{"formula": "monoclinic SiGe5Sb8", "sg": "Pm, No. 6", "xc": "PBE", "electronic density of states near the Fermi level (within about 0.4 eV) [states/eV per atom]": 0.305}
{"formula": "orthorhombic H2MnFeO4", "sg": "Pmc21, No. 26", "xc": "PBEsol", "V/N [A^3/atom]": 8}